low-cristobalite SiO2(101) (single-silanol coverage: 4.9 nm⁻²), band of the bend of OH bonded to Hf (mixed with the bend of OH bonded to Hf and Si; Hf-O stretch of OH bonded to Hf; the lower in wavenumber of 2 such; one mode per cell) at the reacting site after the step Hf-O-H* + SiMe3(NMe2) → Hf-O-SiMe3* + HNMe2 (earlier: HfCl4 binds at O-H and loses Cl as HCl, then H2O replaces the grafted group's Cl with OH, releasing HCl (three times)), simulation cell of 1.6 nm² by PBEsol (remark: not checked against measurements; another conformer than in r2SCAN+rVV10; a dipole slope is far from the other methods'; the product may have lower forms; less sure, as it couples to atoms that were held) → surface-normal component of the infrared intensity per cell 9.6 km/mol